According to TPSS, cubic Ge$_{7}$C (P$\bar{4}$3m) (remark: doubtful: it includes the strain energy of another functional's geometry) has a ΔE$_{mix}$ vs. Fd$\bar{3}$m C and Fd$\bar{3}$m Ge of 292.1 meV per atom.

At the PBEsol level, Ge5C3 (P-43m) shows a ΔE$_{mix}$ vs. Fd$\bar{3}$m C and Fd$\bar{3}$m Ge of 618.4 meV per atom.